Calculated properties

Q: What does DFT (r2SCAN) give for Co6NbSc5 (#71)?
A: The atomic volume is 15 Å³/atom.

Q: What does r²SCAN+rVV10 give for BiMg2Cs2P (#99)?
A: The nearest-neighbour Mg–P distance is 2.71 Å, the nearest-neighbour Mg–Bi distance is 2.93 Å, the nearest-neighbour Cs–P distance is 3.72 Å and the nearest-neighbour Cs–Bi distance is 3.74 Å.